DFT results

DB_As (back bonds to two Ga and one In) near the interface of Al2O3 with (110)-oriented In0.5Ga0.5As (1.0 Å into the In0.5Ga0.5As from interface 1, the upper (110) face of In0.5Ga0.5As against Al2O3, total charge 0, reaction: As• + H2O → As-OH + H) was studied in LC-ωPBE (remark: one path at one site in one model; the released atom ends up bonded, not free; an end point may not be fully relaxed; more than one step, with one saddle converged; the path dips below its start; not checked against measurements), where its forward barrier equals 1.84 eV.